Computed values

β-SiC, Fe in an interstitial position, charge state 0, 2 unpaired spins, defect concentration 1e20 cm⁻³, at 300 K in the relaxation time approximation by HSE06 (partly with r2SCAN force constants) + T-matrix and Boltzmann transport (remark: the same calculation in r2SCAN missed its lab check; leaves out scattering by the defect's spin or reorientation; may not be converged in the phonon mesh; from a small supercell, whose images affect the defect strongly) => frequency at which the cumulative κ_L reaches 50% of its total 1.9 THz, phonon mean free path (MFP) at which cumulative κ reaches 50% of the total 2900 nm
diamond (C), As at a substitutional site, charge state +1, free-carrier scattering neglected, defect concentration 1 × 10²⁰ cm⁻³, T = 300 K, RTA by r2SCAN + T-matrix and Boltzmann transport (remark: this method missed its lab check on dopants that give free carriers) => frequency at which the cumulative κ_L reaches 50% of its total 7.1 THz, phonon mean free path (MFP) at which cumulative κ reaches 50% of the total 220 nm
β-Ga2O3, F in an interstitial position, charge state -1, free-carrier scattering neglected, defect concentration 1 × 10²⁰ cm⁻³, T = 300 K, RTA by HSE06 (partly with r2SCAN force constants) + T-matrix and Boltzmann transport (remark: the same calculation in r2SCAN missed its lab check on dopants that give free carriers; the defect's scattering is probably a little low) => frequency at which the cumulative κ_L reaches 50% of its total 2.1 THz, phonon mean free path (MFP) at which cumulative κ reaches 50% of the total 78 nm